{"compound": "Lu3ScTe3O4", "space_group": "Amm2", "method": "N12-SX", "calculated band gap Eg [eV]": 0.00}
{"compound": "SrVF6", "space_group": "#166", "method": "r²SCANh", "calculated band gap Eg [eV]": 2.26}
{"compound": "HfIr2Ga", "space_group": "#139", "system": "biaxial ε∥ = -2.4%, (001) plane", "method": "HSE03+SOC", "calculated band gap Eg [eV]": 0.00}
{"compound": "Na2HgSnSSe3", "space_group": "Cm", "method": "HSE06", "calculated band gap Eg [eV]": 1.64}
{"compound": "Mg2Pb4TeSSe4", "space_group": "C2/m", "method": "HSE06", "calculated band gap Eg [eV]": 0.93}
{"compound": "RbF2", "space_group": "#139", "system": "+2% [100] uniaxial strain", "method": "PBEsol", "calculated band gap Eg [eV]": 0.00}
{"compound": "CsRbZn2P2", "space_group": "#164", "method": "GW (G₀W₀@r²SCAN)", "calculated band gap Eg [eV]": 1.38}
{"compound": "La2RhTe", "space_group": "R-3m", "method": "HSE06", "calculated band gap Eg [eV]": 0.00}
{"compound": "Re3Ga", "space_group": "#225", "system": "fixed Mn3Ga cell", "method": "HISS", "calculated band gap Eg [eV]": 0.00}
{"compound": "Ta10PdPt", "space_group": "#12", "method": "HSE06", "calculated band gap Eg [eV]": 0.00}
{"compound": "PInO3", "space_group": "#36", "method": "RS-DDH", "calculated band gap Eg [eV]": 4.86}
{"compound": "HfSnGe2O8", "space_group": "#12", "method": "SOGGA11-X", "calculated band gap Eg [eV]": 5.91}
{"compound": "BiSbTe5", "space_group": "Cm", "system": "-3% uniaxial strain along [010]", "method": "r²SCAN+D3(BJ)", "calculated band gap Eg [eV]": 0.64}
{"compound": "MgHg4STe4", "space_group": "#119", "system": "6 GPa", "method": "LDA", "remark": "doubtful: the gap is so narrow that the bands may be crossed or inverted", "calculated band gap Eg [eV]": 0.12}
{"compound": "Rb2InSbTe4", "space_group": "#10", "system": "fixed Rb2YSbTe4 cell", "method": "DSH", "calculated band gap Eg [eV]": 1.04}
{"compound": "CaAg2Ge2", "space_group": "#139", "system": "+1% [110] uniaxial strain", "method": "HSE06", "calculated band gap Eg [eV]": 0.00}